We ran transition-state theory on r2SCAN+rVV10 (no better than guessing on published processes) on the initial uptake of bis(ethylcyclopentadienyl)ruthenium after the inhibitor butylphosphonic acid (100 Pa; a layer with a one-molecule gap in each cell wherever it stays, which leaves SiOCH with none) on Mo(110) (bare) versus SiOCH, represented by methylated amorphous SiO2 with 2.8 Si–CH3 and 1.4 OH per nm² (at 10 Pa precursor) (remark: this method missed its lab check on sticking probabilities; first steps on ideal surfaces, not a film's selectivity; one patch of a glass that a learned potential made; the limits are for a further step that takes 1 s or no time; the slab may have a lower form; this approach missed its lab check on selectivity; uptake on Mo(110) may be too low; uptake on SiOCH may be too high) and found that its lower bound on the orders of magnitude by which uptake is faster on Mo(110) than on SiOCH at 150 °C is -26.8 and its orders of magnitude by which uptake on Mo(110) is faster than on SiOCH at 150 °C, upper limit is -22.8.